First-principles data

We ran r²SCAN with HSE06 band edges on Y on Ba's site in BaLa2In2O7 (space group P42/mnm) (in the growth that favours it most) and found that its formation energy with Fermi level at valence band top (charge +1) is -1.03 eV and its formation energy with Fermi level at valence band top (charge -1) is 6.62 eV. When K$_4$Ce$_3$AgS$_8$ (space group R-3m, no. 166) is calculated with r²SCAN+rVV10, the states at the Fermi level per eV per atom of its element (Ag 4d) is 0.010, the states at the Fermi level per eV per atom of its element (Ce 5d) is 0.009, the states at the Fermi level per eV per atom of its element (Ce 4f) is 4.82 and the states at the Fermi level per eV per atom of its element (S 3p) is 0.006. We ran r2SCAN on Ni$_{0.72}$Ta$_{0.23}$P$_{0.05}$ glass (remark: a learned potential made the glass; the density missed its lab check) and found that its mean coordination by solid-angle shells is 12.083 and its mean bond length by solid-angle shells is 2.576 Å. When 197Au Mössbauer spectroscopy of Pt$_9$Cu$_2$Au (space group P4/mmm, no. 123) is calculated with r2SCAN, the quadrupole splitting (Au) is 0.26 mm/s, the field gradient Vzz (Au) is 2.48 ×10²¹ V/m² and the field gradient's asymmetry (Au) is 0.00. We ran r²SCAN+SOC on Na$_3$MnAs$_2$ (space group Ibam, no. 72) and found that its magnetic anisotropy constant is 1.03 MJ/m³, its magnetic anisotropy energy is 0.92 meV per magnetic atom, its magnetic anisotropy field is 8.0 T, its magnetic hardness parameter is 3.50 and its bound on the energy product is 21 kJ/m³. When I4$_1$md NbAs (001) on a Fm-3m LiF (100) substrate is calculated with r²SCAN+rVV10 with HSE06 band edges (remark: this method failed a lab check: a barrier's change between two metals on one substrate), the electron barrier is 7.00 eV and the hole barrier is 4.85 eV. We ran r2SCAN on a neutral iron vacancy in MnFe$_6$Ge$_6$ (space group P6/mmm, no. 191) (Fe-rich) (remark: ends as Mn on Fe's site, 4.8 Å from a vacancy of Mn) and found that its formation energy is 0.39 eV. We ran r²SCAN shifted to the HSE06 gap on Li$_3$Ce$_3$PaS$_8$ (space group R-3m, no. 166) and found that its theoretical onset above band gap is 0.11 eV, its onset of direct absorption at 10 per μm is 1.63 eV, its direct absorption at 589 nm is 3.3 per μm and its efficiency of an ideal solar cell 0.5 μm thick by direct absorption is 28.4 %. When interstitial oxygen in Bi$_2$O$_2$(SO$_4$) (space group C2/c, no. 15) (in the growth that favours it most) is calculated with r²SCAN with HSE06 band edges, the formation energy with Fermi level at valence band top (charge +2) is 1.41 eV. We ran r²SCAN+SOC on holes in the valence band of Sr$_2$AlSiP (space group P2$_1$/m, no. 11) (remark: The undoped crystal's own electrons and holes change the coefficient by 10 μV/K or more up to 10¹⁸ per cm³ at 600 K and up to 10¹⁹ at 900 K, and the second set's often at heavier doping and lower temperature too. Those values hang on the gap, and on giving electrons and holes the same relaxation time. r2SCAN usually makes a gap too narrow. HSE06 gives these bands a gap of 0.73 eV) and found that its Seebeck coefficient at 300 K (doping 1e+21 per cm³) is 8 μV/K. When YMn3(BO3)4 (space group R3) is calculated with r²SCAN+U, the rms displacement along one axis at 298 K (Y) is 0.072 Å, the rms displacement along one axis at 298 K (Mn) is 0.065 Å, the rms displacement along one axis at 298 K (B) is 0.074 Å and the rms displacement along one axis at 298 K (O) is 0.086 Å. We ran r2SCAN on SrAuZn$_2$In (space group Imm2, no. 44) and found that its quadrupole coupling size (Au) is 137 MHz and its highest NQR line (Au) is 78.7 MHz.